formula & symmetry & case & method & average screening-induced shift of the tungsten 4f7/2 level [eV] \\
\hline
Cu2WO4 & P-1 & element: W & r2SCAN meta-GGA & 0.78 \\